{"formula": "GaSb", "sg": "F-43m", "case": "Frank partial of interstitial type, Burgers vector 1/3⟨111⟩, line along ⟨110⟩, fault plane (111), lowest core structure found, dipole array with cores 22 Å apart", "xc": "r2SCAN meta-GGA", "remark": "not checked against measurements; the cell has little or no gap, so it may not be converged", "min. bond angle (Sb core) [deg]": 71, "maximum bond angle at the Sb core [deg]": 146}